Simulation summary

We ran HSE06 on r2SCAN geometries on a Ga atom (bonded to 4 O; 2.72 Å from the defect) at interstitial H (charge -1; as H on metal; nearest metals In at 1.8 Å, Ga at 2.7 Å, Zn at 2.9 Å, Ga at 2.9 Å and In at 2.9 Å) in amorphous InGaZnO<sub>4</sub> generated with a cooling rate of 3 K/ps (remark: such values missed their lab check; a learned potential made the glass; usually not the lowest form at this charge; includes a lasting rearrangement of the glass) and found that its C_Q(⁷¹Ga) is 32.0 MHz.